[r²SCAN+rVV10] a-Al2O3 (7.2 OH/nm²), MoOCl4 adsorbed on a full inhibitor layer of ethanol (bound by EtOH + OH* → C2H5O* + H2O; 5.4 per nm²), less one molecule per cell,, 1.11 nm² cell (remark: one patch of a glass that a learned potential made; the slab has a lower form): shortest distance from the molecule's O to the surface's Al = 2.30 Å, height of the precursor's Mo above the undisturbed layer's top heavy atom = 0.0 Å, net Bader charge of the adsorbed molecule = -0.35 e